First-principles data

1. Sn2GeTe4 [P-1], Al substituting for Sn, 1 in 10: r2SCAN lattice parameter along the a axis 4.179 angstrom, unit cell dimension b 7.358 angstrom, c-axis lattice parameter 8.303 angstrom, mean distance between the dopant and its 6 nearest neighbours 2.891 angstrom, relative change in volume per atom -0.600 %
2. orthorhombic Br1 Cl1 Sn1 [Pnma, #62]: r²SCAN+rVV10 lattice parameter along the a axis 8.300 angstrom, unit cell dimension b 4.181 angstrom, c-axis lattice parameter 9.818 angstrom
3. monoclinic Ag1 Ba1 Bi1 Se3 (010) surface [P21/m, #11], 4.3 Å thick film: HISS ionization potential (IP) 5.38 eV
4. orthorhombic Au4 Ga3 Y2 Zn1 [C222, #21]: HSEsol D(E) averaged from about 0.4 eV below to about 0.4 eV above E_F 0.378 states/eV per atom
5. tetragonal Au1 Ge2 Zr2 [P4/mbm, #127]: PET-OMat-S (machine-learned potential) E_form -0.65 eV/atom
6. hexagonal C1 Sc1 Se1 Y1 [P63mc, #186]: PET-OMat-S (machine-learned potential) bulk modulus B 103 GPa
7. orthorhombic Cu2 In1 Sn1 (001) surface [Pmmn, #59], 14.3 Å thick film: PBEsol work function Φ 3.98 eV
8. Bi2 I2 S1 Te1, neutral Bi-site vacancy (VBi) (next to 3 I, 2 S and 1 Te) in a sheet, 36-atom cell, chemical potentials of the pure elements: r²SCAN+D4 (remark: doubtful: it includes the strain energy of another functional's geometry) formation energy E_f 2.33 eV
9. tetragonal Ca1 Ge2 Ni1 Ru1 (100) surface [I-4m2, #119], 6.0 Å thick film: PBEsol surface energy γ 1.61 J/m2
10. eldfellite (NaFeS2O8), neutral Fe-on-S antisite defect (FeS), 36-atom cell, chemical potentials of the pure elements: PBEsol (remark: not the ground state) formation energy E_f 2.98 eV
11. cubic Cu7 O12 Sr1 [Im-3, #204], C-for-O substitution (CO), site fraction 1/24: HISS (remark: doubtful: the cells may differ in a second way, such as a distortion that only some of them made, so their differences needn't come from the stated change) D(E) averaged from about 0.4 eV below to about 0.4 eV above E_F 0.110 states/eV per atom
12. monoclinic Al3 Ca2 Ir2 [C2/m, #12], neutral Ca-on-Al antisite defect (CaAl) (next to 2 Al and 4 Ir), 28 atoms/cell: optB88-vdW D(E) averaged from about 0.4 eV below to about 0.4 eV above E_F 0.484 states/eV per atom
13. orthorhombic Al2 In1 N1 P2 [Imm2, #44]: PBEsol bulk modulus B 100 GPa
14. orthorhombic Ag5 Cu1 Mg2 [Pbam, #55], neutral Mg-site vacancy (VMg), 32-atom cell, chemical potentials of the pure elements: r2SCAN formation energy E_f 1.30 eV
15. Sc2SbSe [Pnma]: HISS D(E) averaged from about 0.4 eV below to about 0.4 eV above E_F 0.364 states/eV per atom
16. Cs1 S3 Sn1, (110)-oriented film, about 7 Å thick, with oxygen in place of the outermost sulfur: HSE06 calculated VBM–CBM gap 3.12 eV